AsScSeTe2 (space group R3m) / PBE+D3(BJ) / arithmetic mean of the Voigt and Reuss shear moduli: 34.44 GPa / Young's modulus E in the Hill approximation: 84.57 GPa / C11: 98.66 GPa / C12: 25.69 GPa / C13: 33.73 GPa
AsBGa5Sb5 (space group Pmm2) / PET-OMat-S (machine-learned potential) / arithmetic mean of the Voigt and Reuss shear moduli: 24.36 GPa / Young's modulus E in the Hill approximation: 63.21 GPa / Hill-averaged Poisson ratio: 0.297 / Vickers hardness (empirical model): 3.679 GPa / longitudinal wave velocity of the polycrystalline aggregate: 3.962 km s⁻¹ / transverse sound velocity v_t of the polycrystalline aggregate: 2.128 km s⁻¹